Computed values

- KLiHgS2 (space group P3m1): DFT-r2SCAN volume 23.5 Å³/atom
- zinc antimonate (space group P4_2/mnm): DD-r2SCANH with spin-orbit coupling difference between the lowest direct and fundamental band gaps (E_dir − E_g) in DD-r2SCANH 0.00 eV
- Ba3SrTi3GeO12 (space group P2_1): DFT-r2SCAN ΔE_f -3.16 eV per atom
- KBa2AlTe4 (space group I-42m): DFT-r2SCAN net magnetization 0.00 Bohr magnetons per atom
- Zn(SeCN)2 (space group Fdd2): DFT-r2SCAN volumetric mass density 2.21 g/cm^3, formation energy ΔE_cp relative to the most competing phases 383 meV atom⁻¹, cohesive energy per atom 4.34 eV per atom
- I-copper tungsten selenide: DFT-r2SCAN ΔE_f -0.40 eV per atom
- MgAl4 (space group P6_3/mmc): r2SCAN+rVV10 computed energy gap 0.00 eV
- CsTaTe3 (space group C2221): r2SCAN+rVV10 net magnetization 0.00 Bohr magnetons per atom